Calculations on the reaction Ir(EtCp)(CO)2* + O* → Ir(EtCp)(CO)* + CO2* on Ir(111) precovered with 7.4 O per nm² (lateral cell area: 1.61 nm²) with rev-vdW-DF2 yield an Ir-C bond length in the transition state (breaking bond) of 1.93 Å, a dTS(C-O), forming bond of 1.76 Å, a TS imaginary mode frequency with a frozen slab (absolute value) of 377 cm-1, a net QTAIM charge on the adsorbate in the transition state of -0.18 e and a ΔE_ZPE‡ for the forward reaction of 0.00 eV.